Within hybrid DFT (HSE06), NiGa2Al (Cmcm) is found to have a calculated band gap of 0.00 eV.

Within DFT-PBEsol, CuAl$_8$ (I4/mmm) is found to have a calculated band gap of 0.00 eV.

Hg$_3$Se$_2$Te (P31m) was studied in DFT (r2SCAN), where its calculated band gap equals 0.00 eV.

The (110) facet of Fe$_5$Pt$_3$PdNi (P4mm) (3.8 Å thick) was studied in DFT (r2SCAN), where its calculated band gap equals 0.00 eV.